Simulation summary

HSE06 ΔSCF on r²SCAN+rVV10 geometries run on hydroxylated monoclinic HfO2(-111), with 2.3 terminal OH and 2.3 bridging OH per nm², I atom (bonded to H, and to Hf of the surface) of intact adsorbed HI, coverage 0.76 per nm² (remark: not checked against measurements; at best metastable, as a reacted form is lower) finished: I 3d5/2 binding energy shift relative to I bonded to H in gas-phase HI = -1.20 eV